Q: What does HSE06 give for Na2PbHgCl6 in R3?
A: The calculated minimum direct band gap is 3.766 eV.